According to DFT-PBEsol, a single adsorbed tungsten atom on (0001)-oriented titanium strained 1.5% in biaxial tension (remark: functionals disagree on its spin) has a nearest-neighbour distance to Ti at the preferred adsorption site of 2.37 Å, a Δz from the clean surface's topmost atom, at the most stable binding site of 1.54 Å and a magnitude of the Hirshfeld atomic spin population N↑ − N↓ of the adatom at the minimum-energy site of 0.01 μB.